DFT results

| formula | space group | system | theory | remark | result |
|---|---|---|---|---|---|
| a-Ga-Zn-O (cation ratio Ga:Zn = 2:1) | - | O atom (bonded to 2 Ga and 1 Zn; 1.59 Å from the defect) at interstitial H (charge +1; as a hydroxyl; nearest metals Zn at 2.2 Å, Zn at 2.4 Å, Zn at 2.5 Å, Ga at 2.7 Å and Zn at 2.9 Å) | HSE06 on r²SCAN geometries | such values missed their lab check; a learned potential made the glass | ¹⁷O NMR quadrupolar coupling parameter C_Q 3.56 MHz |
| 4H-SiC | P63mc | As on Si's site next to interstitial C, 4H polytype, charge -1, on the Si site with 4 C at 1.89 to 1.90 Å, atom: C with 1 C at 1.46 Å, 1 As at 1.74 Å and 2 Si at 1.94 to 1.96 Å, part of the defect | r²SCAN ΔSCF | such values missed their lab check | C 1s binding energy minus its site-averaged value in the defect-free lattice -1.38 eV; initial-state term of ΔE_B(C 1s) (reference: mean over C sites in the perfect lattice) -1.10 eV; final-state term of the C 1s CLS (referenced to the mean of all C sites in the defect-free bulk) -0.28 eV |